{"formula": "orthorhombic Fe2OCl4", "sg": "Pmmn", "xc": "r²SCAN", "magnetic moment [μB/atom]": 0.00}